Calculated properties

Calculations on La3PtSi3 [C2/m] with r2SCAN meta-GGA yield a net spin moment of 0.0 μ_B/atom.

With r2SCAN meta-GGA, we obtain for RhCo2Fe8 [C2/m, #12] a net spin moment of 2.4 μ_B/atom.

Calculations on AlSc5Sb2 [I4/mcm, #140] with r2SCAN meta-GGA yield a net spin moment of 0.5 μ_B/atom.

Calculations on Fr4CrS4 [P42/nmc] with r²SCAN+rVV10 yield a net spin moment of 0.0 μ_B/atom.

With r²SCAN+U, we obtain for GaFeLi2O4 [P2/m, #10] a net spin moment of 0.0 μ_B/atom.

With r2SCAN meta-GGA, we obtain for YCo5P3 [Cmcm] a net spin moment of 0.3 μ_B/atom.

Calculations on NpLi2O3 [Cmmm, #65] with r²SCAN+U yield a net spin moment of 0.0 μ_B/atom.

With r2SCAN meta-GGA, we obtain for Pt2Pd6Fe [P42/mnm, #136] a net spin moment of 0.7 μ_B/atom.

With r²SCAN+U, we obtain for tetragonal lithium manganese dioxide a net spin moment of 0.0 μ_B/atom.

Calculations on Cu6ScO8Cl [Fm-3m] with r2SCAN meta-GGA yield a net spin moment of 0.1 μ_B/atom.

With r2SCAN meta-GGA, we obtain for CrPd3H [Pm-3m] a net spin moment of 0.0 μ_B/atom.

Calculations on TlSrCeCl6 [P-31c] with r²SCAN+U yield a net spin moment of 0.1 μ_B/atom.